DFT results

r2SCAN meta-GGA run on VPt14Zn (P4/mmm) finished: sizes of spin moments (with spin-orbit coupling, V) = 1.00 μB